Calculated properties

crystal  space group  system  method  remark  substitutional energy [eV]
WC-type ZrTe  -  Sr replacing Zr, 1/18 substitution  DFT (PBEsol)  -  0.7
tetragonal ThZn4  I4/mmm  Al replacing Zn (4-fold site), 1/20 substitution  DFT (r2SCAN)  -  -0.4
monoclinic FrPbSb  C2/m  Bi replacing Sb, 1/12 substitution  hybrid DFT (HSE06)  doubtful: it includes the strain energy of another functional's geometry  0.2
Mg2GaSbN4  Pmn21  Co substituting for Ga, 1 in 4  r2SCAN+rVV10  -  2.4
monoclinic W4S7Te  Pm  Se replacing S (site 7 of 7), 1/28 substitution  r2SCAN+SOC  doubtful: it includes the strain energy of another functional's geometry  0.5
tetragonal ScIr2In  P4/mmm  Ag replacing Ir, 1/16 substitution  DFT (r2SCAN)  -  1.2
monoclinic GdTaO4  P2/c  Nb replacing Ta, 1/4 substitution  DFT (r2SCAN)  doubtful: it includes the strain energy of another functional's geometry  0.5
monoclinic Ga6P3As2Sb  Cm  Ge replacing As (site 2 of 2), 1/6 substitution  hybrid DFT (HSE06)  -  1.5
monoclinic Mg2Sn2P3As  C2  Au replacing Mg, 1/12 substitution  r2SCAN+rVV10  -  2.3
monoclinic CuIn2S2Se2  C2  Br replacing Se, 1/10 substitution  DFT (r2SCAN)  -  -1.1
rhombohedral B7P2As3Sb2  R3m  C replacing B (next to 1 As and 3 P), 1/28 substitution  MACE-MPA-0 (machine-learned potential)  -  2.1
TaW3S2Se6  Pm  I substituting for Se (site 5 of 6), 1 in 12  DFT (LDA)  doubtful: it includes the strain energy of another functional's geometry  1.0